Computed values

| formula | space group | system | method | remark | electron effective mass [m_e] | expt. |
|---|---|---|---|---|---|---|
| pyrite titania | - | at 8 GPa | optB88-vdW | - | 0.77 | TiO2 (anatase, I41/amd) at ambient pressure: electron mass 1 m_e (approximate) |
| orthorhombic Na₃PAs₂I₂ | Fmm2 | - | PBEsol | doubtful | 1.30 | - |
| monoclinic Y₂GeSiO₇ | Cm | - | PBEsol | - | 0.47 | - |
| rhombohedral Mg₂PI | R3m | - | PBEsol | - | 0.18 | - |
| CSiO4 | C2221 | - | PBE | - | 0.57 | - |
| monoclinic Mg₃ZnCd₂S₃Se₃ | Cm | -1.5% uniaxial strain along [010] | PBE | - | 0.17 | - |
| monoclinic YInB₂N₄ | Cm | - | vdW-DF2 | - | 0.47 | - |
| orthorhombic Ba₃ZrTi₂O₉ | Pmm2 | at 6 GPa | PBE | - | 0.71 | - |
| monoclinic CdHgZn₂S₄ | Cm | -3% biaxial strain in the (100) plane | PBEsol | - | 0.10 | - |
| 10H-carborundum | P3m1 | - | TPSS | - | 0.47 | SiC (alpha, wurtzite, P63mc): electron mass 0.6 m_e (300 K) |
| PbIn2O4 | Ama2 | - | PBE | doubtful | 0.95 | - |
| tetragonal HfSi₄C₅ | I-4 | - | GLLB-SC | - | 0.91 | - |
| monoclinic SnMgGe₂N₄ | Cm | -2.4% biaxial strain in the (001) plane | PBEsol | doubtful: the k-points may have missed a band edge, or a crossing of bands | 0.55 | - |
| Ag3AsS3 | R3c | -3.6% biaxial strain in the (0001) plane | PBE | - | 0.43 | - |
| rhombohedral As₂SeTe₂ | R-3m | - | MS2 | - | 0.07 | - |
| GaAlBN3 | P3m1 | at 12 GPa | LAK | - | 0.41 | - |
| trigonal Pb₈SSe₄Te₃ | P3m1 | - | PBE | - | 0.54 | - |
| tetragonal scandium orthotantalate (ScTaO₄) | I-4m2 | -3% uniaxial strain along [100] | AM05 | - | 0.47 | - |
| rhombohedral AgBiSeTe | R3m | -1.2% biaxial strain in the (11-20) plane | revPBE+D3(BJ) | doubtful: the k-points may have missed a band edge, or a crossing of bands | 0.36 | - |
| monoclinic Hf₂N₂O | C2/c | -3% biaxial strain in the (001) plane, other dimensions held | PBEsol | - | 0.61 | - |
| orthorhombic BaSrZr₂O₆ | Cmcm | - | mBJ | - | 0.69 | - |
| rock-salt KBr | Fm-3m | at 1 GPa | rSCAN | - | 0.37 | KBr (Fm-3m) at ambient pressure: electron mass 0.7 m_e (polaron mass, low temperature, cyclotron resonance) |
| monoclinic Pb₃HgS₃Se | Pm | - | PBE | - | 0.39 | - |
| monoclinic In₂GeSiO₇ | Cm | - | r²SCAN | - | 0.31 | - |